Computed values

LAK on r2SCAN geometries gives an O atom (bonded to 1 Ga and 2 Zn; 1.70 Å from the defect) at an O vacancy holding two H (charge +2; as one H on metal and a hydroxyl; the missing O was bonded to 1 Ga and 2 Zn; nearest metals Ga at 2.1 Å, Zn at 2.2 Å, Zn at 2.5 Å, Zn at 3.3 Å and Ga at 3.9 Å) in a-InGaZnO<sub>4</sub> (low density, 5.53 g/cc) (remark: such values missed their lab check; a learned potential made the glass) a ¹⁷O NMR quadrupolar coupling parameter C_Q of 3.36 MHz.